Calculations on the initial uptake of (cyclopentadienyl)tris(dimethylamido)hafnium after the inhibitor trichloro(propyl)silane (100 Pa; a layer with a one-molecule gap in each cell wherever it stays) on clean W(110) vs. amorphous SiO2 with 4.1 OH/nm² (gas-phase precursor at a pressure of 10 Pa) with transition-state theory on rev-vdW-DF2//r²SCAN+rVV10 (no better than guessing on published processes) (remark: this method missed its lab check on sticking probabilities; first steps on ideal surfaces, not a film's selectivity; one patch of a glass that a learned potential made; the slab has a lower form; this approach missed its lab check on selectivity; uptake on W(110) is rough) yield a log10 of the uptake rate ratio of W(110) to SiO2 at 150 °C of 0.0 and a log10 of the uptake rate ratio of W(110) to SiO2 at 250 °C of 0.0.